Computed values

We ran PBEsol on Mo2RuAl in Immm (remark: without LO-TO splitting) and found that its highest-frequency Γ mode without LO–TO splitting is 346 cm⁻¹.
When Y2SnS in R-3m, no. 166 is calculated with PET-OMAD-S (machine-learned potential) (remark: without LO-TO splitting), the highest-frequency Γ mode without LO–TO splitting is 307 cm⁻¹.
When L12 NbRu3 in Pm-3m is calculated with MACE-MPA-0 (machine-learned potential) (remark: without LO-TO splitting), the highest-frequency Γ mode without LO–TO splitting is 158 cm⁻¹.
We ran rVV10 on Sn3SeS5 in R3, no. 146 (remark: without LO-TO splitting) and found that its highest-frequency Γ mode without LO–TO splitting is 304 cm⁻¹.
We ran r²SCAN on BeCd4S2Se3 in Imm2, no. 44 (remark: without LO-TO splitting) and found that its highest-frequency Γ mode without LO–TO splitting is 476 cm⁻¹.
We ran MACE-MPA-0 (machine-learned potential) on BeCd3O4 in I-42m, no. 121 (remark: without LO-TO splitting) and found that its highest-frequency Γ mode without LO–TO splitting is 570 cm⁻¹.
We ran SOGGA on CaSc2Ir3 in P4/mmm, no. 123 (remark: without LO-TO splitting) and found that its highest-frequency Γ mode without LO–TO splitting is 327 cm⁻¹.
When BaAg2SiSe2Te2 in C2 is calculated with PET-OMat-S (machine-learned potential) (remark: without LO-TO splitting), the highest-frequency Γ mode without LO–TO splitting is 391 cm⁻¹.
When Mo2S3Te in P3m1 is calculated with rVV10 (remark: without LO-TO splitting), the highest-frequency Γ mode without LO–TO splitting is 369 cm⁻¹.
When RuIrNi2Si8 in P4/mmm, no. 123 is calculated with PET-OMat-S (machine-learned potential) (remark: without LO-TO splitting), the highest-frequency Γ mode without LO–TO splitting is 403 cm⁻¹.
We ran MACE-MPA-0 (machine-learned potential) on CsRbCd2Bi2 in P4mm (remark: without LO-TO splitting) and found that its highest-frequency Γ mode without LO–TO splitting is 100 cm⁻¹.
We ran PET-OMat-S (machine-learned potential) on NiPdIn4 in P4/mmm, no. 123 (remark: without LO-TO splitting) and found that its highest-frequency Γ mode without LO–TO splitting is 171 cm⁻¹.